{"formula": "the reaction SiH3Br* → SiH2Br* + H* on Si/Ti-terminated C54-TiSi2(131) (axes a < b < c)", "xc": "rev-vdW-DF2", "remark": "it probably has a faster way to split", "transition-state Si–H bond length for the bond being broken [Å]": 1.92, "TS imaginary mode frequency with a frozen slab (absolute value) [1/cm]": 170, "net atomic Bader charges summed over the adsorbate in the transition state [e]": -0.84, "change in forward activation energy on including zero-point energy [eV]": -0.07}
{"formula": "Si2H6(ads) → SiH3SiH2(ads) + H(ads) on Rh(111) at a F precoverage of 11.9 nm⁻²", "case": "1.01 nm² cell", "xc": "rev-vdW-DF2", "remark": "the saddle has no imaginary mode on a rigid slab; a reactant or product has no intact minimum", "transition-state Si–H bond length for the bond being broken [Å]": 2.33, "net atomic Bader charges summed over the adsorbate in the transition state [e]": 0.86, "change in forward activation energy on including zero-point energy [eV]": -0.05}
{"formula": "reaction SiH3CH3* → SiH2CH3* + H* on Si-terminated PtSi(011) (axes b < a < c) precovered with 4.4 PF3 per nm²", "case": "1.58 nm² cell", "xc": "rev-vdW-DF2", "remark": "the layer has a lower arrangement that the search missed; counts from the reactant's rearranged layer; the search may have missed a lower arrangement of the layer", "transition-state Si–H bond length for the bond being broken [Å]": 1.73, "TS imaginary mode frequency with a frozen slab (absolute value) [1/cm]": 440, "net atomic Bader charges summed over the adsorbate in the transition state [e]": -0.05, "change in forward activation energy on including zero-point energy [eV]": -0.03}
{"formula": "the reaction SiHBr3* → SiBr3* + H* on Si-terminated ZrSi2(021) (axes c < a < b)", "xc": "rev-vdW-DF2", "transition-state Si–H bond length for the bond being broken [Å]": 1.58, "TS imaginary mode frequency with a frozen slab (absolute value) [1/cm]": 128, "net atomic Bader charges summed over the adsorbate in the transition state [e]": -0.22, "change in forward activation energy on including zero-point energy [eV]": -0.03}